Computed values

HSE06 with a spin-orbit shift run on Bi2Te3/InSe vdW heterojunction finished: theoretical band gap E_g of InSe = 2.388 eV, theoretical band gap E_g of Bi2Te3 = 0.439 eV
r2SCAN+rVV10 run on K4Au2SbAs (Amm2), Au-197 Mossbauer data finished: gold quadrupole splitting Δ = -5.24 mm/s, V_zz(Au) = -49.4 ×10²¹ V/m², electric field gradient asymmetry η at the gold nucleus = 0.10
r2SCAN+SOC run on ScCrN2 (R-3m) finished: chromium orbital moment m_orb for the [0.50 1 0.41] spin direction = -0.021 Bohr magnetons, chromium orbital moment m_orb for the [0.50 1 −0.08] spin direction = -0.019 Bohr magnetons
DFT (r2SCAN) run on Ag3OF2 (C2/m) finished: Curie–Weiss θ = 69 K
DFT (r2SCAN) run on Sc2IrSi3 (Cm) finished: V_zz(Ir) = -10.2 ×10²¹ V/m², electric field gradient asymmetry η at the iridium nucleus = 0.84, Ir quadrupolar coupling constant C_Q (absolute value) = 201 MHz, highest-frequency Ir NQR line = 111 MHz
r2SCAN with HSE06 band edges run on BaZn2(PO4)2 (P21/c), Zn on Ba's site, in the growth that favours it most finished: formation energy E_f of the defect with charge +1 for a Fermi level at the top of the valence band = 0.00 eV
DFT (r2SCAN) run on amorphous Ni79Hf14Si7 (remark: a learned potential made the glass; the density missed its lab check) finished: mean coordination by solid-angle shells = 12.170, mean bond length by solid-angle shells = 2.557 Å
r2SCAN and r2SCAN+rVV10 run on silver aluminum selenide (P-4m2) (remark: signs depend on the cell's orientation) finished: r51 (electronic contribution) = 0.06 pm/V, r13 (electronic contribution) = 0.07 pm/V
r2SCAN+SOC run on CrRh4CuIn2 (P4/mmm) finished: Cr orbital moment for magnetization along the a axis = 0.006 Bohr magnetons, orbital magnetic moment of chromium with spins along the b axis = 0.007 Bohr magnetons, orbital magnetic moment of rhodium with spins along the b axis = 0.016 Bohr magnetons
hybrid DFT (HSE06) run on dicalcium germanide (Pnma), hydrogen interstitial finished: (1+/1-) defect level above the top of the valence band = 0.17 eV, (1+/1-) defect level below the bottom of the conduction band = 0.57 eV
DFT (r2SCAN) run on NiPd8Cu2 (C2/m) finished: average volume of nickel atoms by Bader partitioning = 11.1 Å³, average volume of palladium atoms by Bader partitioning = 15.2 Å³, average volume of copper atoms by Bader partitioning = 11.2 Å³
DFT (r2SCAN) run on aluminum arsenate (I-4), at 600 K finished: phonon frequency below which 50% of the heat is carried = 74 cm-1, phonon frequency below which 90% of the heat is carried = 173 cm-1
r2SCAN+U run on K3CrO4 (Fmm2) finished: √⟨u²⟩ per Cartesian component for K at 0 K = 0.063 angstrom, √⟨u²⟩ per Cartesian component for Cr at 0 K = 0.043 angstrom, √⟨u²⟩ per Cartesian component for O at 0 K = 0.068 angstrom
DFT (r2SCAN) run on TbBS3 (Pna21) finished: √⟨u²⟩ per Cartesian component for Tb at 298 K = 0.095 angstrom, √⟨u²⟩ per Cartesian component for B at 298 K = 0.095 angstrom, √⟨u²⟩ per Cartesian component for S at 298 K = 0.097 angstrom
DFT (r2SCAN) run on Mg2Pd2Au (C2/m) finished: V_zz(Au) = 15.7 ×10²¹ V/m², electric field gradient asymmetry η at the gold nucleus = 0.69, Au quadrupolar coupling constant C_Q (absolute value) = 208 MHz, highest-frequency Au NQR line = 112 MHz
r2SCAN+SOC run on Sc2MnSnC (P4/mmm) finished: magnetocrystalline anisotropy K = 0.29 MJ/m³
DFT (r2SCAN) run on Zn2SnGeN4 (Pmn21) finished: effective mass of the hole polaron = 1.3 mₑ
DFT (r2SCAN) run on Y2IrAl (P21/m) finished: V_zz(Ir) = -34.0 ×10²¹ V/m², electric field gradient asymmetry η at the iridium nucleus = 0.40, Ir quadrupolar coupling constant C_Q (absolute value) = 671 MHz, highest-frequency Ir NQR line = 344 MHz
r2SCAN with HSE06 band edges run on β-Ca2SiO4 (P21/c), Mn on Ca's site, site 4e at 0.02 0.0 0.3, in the growth that favours it most (remark: further charges may be stable) finished: E_form (E_F at midgap) = 0.93 eV
DFT (r2SCAN) run on Na2OsO5(O2) (P21), 189Os Mössbauer spectrum finished: Os quadrupole coupling constant = -32.50 mm/s, V_zz(Os) = -45.6 ×10²¹ V/m², electric field gradient asymmetry η at the osmium nucleus = 0.56
r2SCAN+SOC run on WMo3Te6Se2 (P-6m2) (remark: The undoped crystal's own electrons and holes change the coefficient by 10 μV/K or more up to 10¹⁹ per cm³ at 600 K and up to 10²⁰ at 900 K, and the second set's often at heavier doping and lower temperature too. Those values, of which some even have their sign reversed, hang on the gap, and on giving electrons and holes the same relaxation time. r2SCAN usually makes a gap too narrow) finished: thermopower S (undoped, c direction, 300 K) = 863 μV K⁻¹
DFT (r2SCAN) run on TiTaAuC (R3m) finished: V_zz(C) = 0.22 ×10²¹ V/m²
DFT (r2SCAN) run on Cs3K2IrO6 (C2/m) finished: DOS(E_F) (with SOC) = 0.32 per eV per atom
HSE06+SOC run on sodium trichloride (Pnma), p-type carriers (remark: The holes are so heavy that they may hop rather than move in bands, which the calculation assumes) finished: Seebeck coefficient (1e+18 cm⁻³ doping, 300 K) = 758 μV K⁻¹, Seebeck coefficient (1e+19 cm⁻³ doping, 300 K) = 560 μV K⁻¹, Seebeck coefficient (1e+20 cm⁻³ doping, 300 K) = 363 μV K⁻¹, Seebeck coefficient (1e+21 cm⁻³ doping, 300 K) = 178 μV K⁻¹